DFT results

| compound | space group | functional | theoretical E_g [eV] | experiment |
|---|---|---|---|---|
| La-Rh-Sn compound LaRhSn2 | Cmcm, no. 63 | DFT (r2SCAN) | 0.0 | - |
| LiTl2FeCl6 | Fm-3m | r²SCAN+U+rVV10 | 2.1 | - |
| FeOF | Cm, no. 8 | hybrid DFT (HSE06) | 3.6 | - |
| cesium thallium indium fluoride Cs2TlInF6 | Fm-3m, no. 225 | PBE0 | 6.2 | - |
| NaLiSn2S5 | C2221 | hybrid DFT (HSE06) | 2.9 | - |
| calcium indium aluminum telluride CaInAlTe4 | I-4, no. 82 | hybrid DFT (HSE06) | 2.6 | - |
| lithium silver oxide Li3AgO2 | Iba2, no. 45 | DFT (r2SCAN) | 1.6 | - |
| niobium palladium boride Nb3PdB6 | Amm2, no. 38 | DFT (r2SCAN) | 0.0 | - |
| potassium silver palladium fluoride KAgPdF6 | I-4, no. 82 | hybrid DFT (HSE06) | 1.9 | - |
| barium hafnium chloride BaHfCl6 | P63/m, no. 176 | hybrid DFT (HSE06) | 5.4 | - |
| platinum sulfide PtS | P42/m, no. 84 | hybrid DFT (HSE06) | 1.3 | PtS (P42/mmc): band gap 0.64 eV (thermal gap) |
| lithium vanadium sulfide Li3VS4 | I-42m, no. 121 | hybrid DFT (HSE06) | 2.4 | - |